Simulation summary

* IrPt (P4/nmm, no. 129), on the lattice of FePt: LDA (VWN) D(E) averaged from about 0.2 eV below to about 0.2 eV above E<sub>F</sub> 1.033 states/eV per atom, mean Fermi velocity ⟨v<sub>F</sub>⟩ 4.844 10⁵ m/s